{"formula": "Ti2Ta", "sg": "P6/mmm", "xc": "MGGAC", "DOS within ~0.2 eV of EF [states/eV per atom]": 1.165, "mean Fermi speed [10⁵ m/s]": 2.956}
{"formula": "Sr4Ca3Au2", "sg": "C2/m", "xc": "r2SCAN", "lattice parameter a [angstrom]": 18.57, "unit cell dimension b [angstrom]": 4.187, "c-axis lattice parameter [angstrom]": 10.18, "ρ_calc [g/cm³]": 3.998, "average distance from each atom to its closest neighbor [angstrom]": 3.293, "lattice parameter β (conventional cell) [°]": 114.8}
{"formula": "Au2Cu2Sn", "sg": "I4mm", "case": "neutral Cu vacancy (9-fold site), 25 atoms per supercell", "xc": "r2SCAN", "DOS within ~0.4 eV of EF [states/eV per atom]": 0.298}
{"formula": "MgPt2", "sg": "I41/amd", "case": "neutral Pt-on-Mg antisite defect, 24 atoms per supercell", "xc": "r2SCAN+SOC", "DOS within ~0.4 eV of EF [states/eV per atom]": 0.536}
{"formula": "BaSr2AlO4F", "sg": "I4/mcm", "xc": "LDA", "calculated largest gap near EF [eV]": 4.320, "calculated energy of the lowest unoccupied state relative to the highest occupied state [eV]": 4.320}
{"formula": "MgNa2SiSe4", "sg": "Fmm2", "xc": "PBEsol", "calculated bandgap energy [eV]": 1.40}
{"formula": "Pd2AuIn", "sg": "P4/mmm", "case": "substitutional Cd on the Au site, 1 out of 8", "xc": "r2SCAN", "substitution energy E_sub [eV]": -0.09}
{"formula": "BaPbSn2O6", "sg": "Pmm2", "case": "neutral O vacancy (site 4 of 4), 40-site supercell, all Δμ = 0 relative to the elemental phases", "xc": "HSE06", "remark": "doubtful: it includes the strain energy of another functional's geometry", "E_f [eV]": 4.31}